DFT results

According to r²SCAN, MoNbS3Se in P3m1, #156 (at a pressure of 6 GPa) (remark: doubtful) has a density of states within about 0.4 eV of the Fermi energy of 0.343 states/eV per atom. According to r²SCAN, niobium nickel silicide (NbNiSi) in P4_222, #93 has a density of states within about 0.4 eV of the Fermi energy of 0.760 states/eV per atom.